Calculated properties

formula, space group, case, functional, remark, result
wurtzite AlN with In on 8.33% of the cation sites and La on 8.33% of the cation sites, -, "stress-free, one quasi-random Al40In4La4N48 cell", DFT-PBEsol, -, piezoelectrically stiffened longitudinal sound velocity along the c axis 8.80 km s⁻¹
4H-CSi, -, "substitutional chlorine on the carbon site complexed with a silicon vacancy, 4H polytype, charge 0, spin 1/2, on the hexagonal site of C and the quasi-cubic site of Si, about C1 symmetry, nucleus: Si with 4 C at 1.84 to 1.90 Å, 1.84 Å from the atom with the most spin, the higher in isotropic coupling's size of 2 such", DFT-HSE06, -, Voronoi spin population of the atom 0.003 electrons; spin-up minus spin-down s occupation in the atom's PAW sphere -0.003 electrons; p-orbital spin population in the atom's PAW sphere -0.009 electrons; atomic d spin population ρd (PAW sphere) 0.009 electrons
CdHg2, I4/mmm, r2SCAN-optimized geometry, DFT-HSE06, the lattice has imaginary phonons at 295 K in one or more functionals, Sharvin conductance per unit area through the (001) plane 0.708 ×10¹⁵ S/m²; Sharvin conductance per unit area through the (100) plane 0.616 ×10¹⁵ S/m²; Sharvin conductance per unit area through the (110) plane 0.621 ×10¹⁵ S/m²; Sharvin conductance per unit area through the (101) plane 0.659 ×10¹⁵ S/m²; Sharvin conductance per unit area through the (111) plane 0.646 ×10¹⁵ S/m²
clean Mo(110), -, "reaction [C6H5O]* + MoO2Cl2 → Cl* + [C6H5O]MoO2Cl* at a full inhibitor layer of phenol (bound by phenol → C6H5O* + ½ H2; 2.6 per nm²), 1.54 nm² supercell", rev-vdW-DF2//r2SCAN+rVV10, not checked against measurements, ΔE_rxn (separated reactants → adsorbed products) 0.09 eV
InGaZnO4 (R3m) with Si on 6.25% of the In sites (7.7×10²⁰ cm⁻³), -, "crystal with Ga and Zn in separate layers, periodic array of neutral dopants, at the undoped r2SCAN lattice, no spin-orbit coupling", LAK on r2SCAN geometries, not checked against measurements, free-electron count per dopant 1
TiSi, Pnma, "slip by [010] on (101), between atomic planes 1.02 Å apart, axes b < c < a", PBEsol on r2SCAN geometries, not checked against measurements, unstable stacking fault energy γ_usf with relaxation only normal to the slip plane 2989 mJ/m²
Σ9(221)[1-10] STGB in CsCl-type NiAl with Cl substituted for Ni, -, areal solute density 1.35 atoms/nm², DFT-PBEsol, not checked against measurements; a lower structure may exist, "segregation energy relative to the equivalent site in bulk NiAl (negative if bound), most stable site -0.90 eV"
low-density a-InGaZnO4 (ρ = 4.75 g/cm³), -, "O atom (bonded to 1 In and 2 Ga; 3.73 Å from the defect) at an O vacancy holding two H (charge 0; as two H on metals; the missing O was bonded to 2 In, 1 Ga and 1 Zn; nearest metals In at 2.0 Å, Ga at 2.3 Å, In at 2.5 Å, Zn at 2.5 Å and Zn at 3.4 Å)", LAK on r2SCAN geometries, such values missed their lab check; a learned potential made the glass, ¹⁷O quadrupolar coupling constant C_Q 4.55 MHz
wet-etch step in which NH3 in water breaks the Si-O bond of the SiO2 cluster model Si(OSiH3)2(OH)-OSiH3, -, "explicit solvation by 3 further H2O, 1 mol dm⁻³ etchant, by an associative mechanism", PBE0-D3(BJ)/SMD//B3LYP-D4, this method missed its lab check, "Gibbs free energy of association of the separated reactants into the reactant complex at 25 °C 3.4 kJ mol⁻¹; G_rel of the 1st TS (forming Si–N bond, 25 °C, zero at separated reactants) 61.3 kJ mol⁻¹; G(first intermediate, adduct) − G(separated reactants) at 25 °C 46.4 kJ mol⁻¹; Gibbs free energy of TS2 (Si–O bond formation) relative to the separated reactants at 25 °C 89.3 kJ mol⁻¹; ΔG(separated reactants → adduct Int2) at 25 °C 83.7 kJ mol⁻¹; TS3 Gibbs energy vs. free reactants (2 H transfers, 25 °C) 112.4 kJ mol⁻¹"
NH3_ads on copper (111), -, -, rev-vdW-DF2, this method missed its lab check, adsorption energy E_ads (negative = bound) -0.68 eV
clean Ru(0001), -, "C atom (bonded to F, and to 3 Ru of the surface) of intact adsorbed CF, at a coverage of 0.99/nm²", r2SCAN ΔSCF on r2SCAN+rVV10 geometries, "its lab check passed, but had no case like this", "C 1s core-level binding energy (CLBE, Fermi-level reference, aligned to one measured peak) 284.84 eV"
single gas-phase pair of neutral Br and Bi atoms, -, "most stable electronic state found, E = 0 for the dissociated atoms", scalar-relativistic r2SCAN, not checked against measurements, energy relative to the separated atoms at R = 0.35 Å 9939.7 eV; energy relative to the separated atoms at R = 0.4 Å 6873.8 eV; energy relative to the separated atoms at R = 0.45 Å 4845.8 eV; energy relative to the separated atoms at R = 0.5 Å 3458.9 eV; energy relative to the separated atoms at R = 0.6 Å 1880.5 eV; energy relative to the separated atoms at R = 0.7 Å 1103.7 eV
SiF2 on clean C54-TiSi2(001), -, molecularly adsorbed at 0.64 per nm², rev-vdW-DF2, "not checked against measurements; may include a relaxation of the slab itself; the thin slab distorts; the surface is metastable, as it has a lower form; a bond of the surface opens", adsorption energy (negative if bound) -2.26 eV
clean RuAl(110), -, "Si atom (in Cl2Si; bonded to 2 Cl, and to Ru of the surface) of reacted SiCl4 (split into Cl2Si (on Ru) and 2 × Cl (on Al and Ru)), at a coverage of 1.00/nm²", PBEsol ΔSCF on r2SCAN+rVV10 geometries, "its lab check passed, but had no case like this; other products may be lower", "Si 2p3/2 core-level binding energy (CLBE, Fermi-level reference, aligned to one measured peak) 100.77 eV"
otherwise H-terminated Si(001)-2×1, -, "band of the Si-Cl stretch of Cl bonded to Si (2 modes per cell) at the reacting site after the step SiH2Cl2(g) → SiH2Cl* + Cl* (at the two atoms of one dimer (bare Si and bare Ge)), cell area 2.4 nm²", DFT-PBEsol, not checked against measurements; the product may have lower forms, IR intensity per cell with the field normal to the surface 53 km/mol
aqueous [Ta(C2H4O2)(OH)3(H2O)], -, "distorted octahedral, singlet, ligand bound by 2 alcohol O; ligand, in any protonation state: ethylene glycol", B3LYP-D4/C-PCM with no outer waters, -, highest vibrational wavenumber in the harmonic approximation 3833 cm⁻¹
β-Si3N4, P63/m, "vacancy of N next to interstitial H, charge +1, spin 1/2, on the N site with 3 Si at a mean 1.73 Å, about Cs symmetry, nucleus: N with 3 Si at 1.71 to 1.75 Å, 1.71 Å from the atom with the most spin, mean of 2 alike", DFT-HSE06, this charge is never the stable one, isotropic part of the nitrogen-14 hyperfine tensor 11.4 MHz; ¹⁴N anisotropic hyperfine constant b (A∥ = a + 2b) 2.07 MHz; ¹⁴N nuclear quadrupole coupling constant -2.29 MHz; asymmetry of the EFG tensor 0.17; Voronoi spin population of the atom 0.041 electrons; spin-up minus spin-down s occupation in the atom's PAW sphere 0.004 electrons
NW, Pm-3m, substitutional silicon on the tungsten site, RPBE on r2SCAN geometries, not checked against measurements, "defect formation energy of dissolved Si, chemical potentials fixed by bulk Si and bulk W 2.40 eV"
layered hexagonal (held flat) AlN with O on 12.5% of the anion sites and compensating vacancies on 4.17% of the cation sites, -, "stress-free, Al46N42O6 cell", DFT-r2SCAN, not checked against measurements, "energy difference from the wurtzite phase, E − E_wurtzite 191.8 meV per formula unit"
molecular O2 interstitial defect in amorphous InGaO (In/Ga = 2/1), -, "void-adjacent site where it sits as triplet O2 in charge state 0, neither O bonded to a metal", DFT-HSE06, "a learned potential made the glass; not checked against measurements, and a related check on crystals missed; one site in one model; includes a lasting rearrangement of the glass", (0/−2) charge transition level below the CBM 0.18 eV; (−1/−2) charge transition level below the CBM 0.27 eV
surface step CH2CH* + O* → CH2C* + OH* on the (0001) face of cobalt, -, -, r2SCAN+rVV10//rev-vdW-DF2, the same calculation in rev-vdW-DF2 missed its lab check, activation energy Ea (reference: reactants adsorbed separately) 0.97 eV
"1,3-dimethylimidazol-2-ylidene adsorbed on bare Cu2O(111)", -, molecularly adsorbed at 0.81 per nm², ωB97M-V//r2SCAN+rVV10, "at best metastable, as a reacted form is lower in r2SCAN+rVV10", adsorption energy (negative if bound) -2.61 eV
transition state of oxygen in-diffusion at the silicon-terminated TaSi2(10-12) surface, -, "oxygen coverage 1.0 nm⁻², connecting the most favorable sites at most 2.15 Å and 2.15–4.3 Å beneath the surface", rev-vdW-DF2, -, perpendicular height of oxygen measured from the outermost atoms of the clean surface -2.85 Å; nearest-neighbor O–Si distance 1.70 Å; nearest-neighbor O–Ta distance 2.01 Å; q_Bader(O) -1.43 e
the reaction CH4* → CH3* + H* on Si-terminated IrSi(011) (axes b < a < c), -, -, RPBE//rev-vdW-DF2, not checked against measurements, "reaction energy relative to isolated adsorbed species, without coadsorbate interactions -0.25 eV"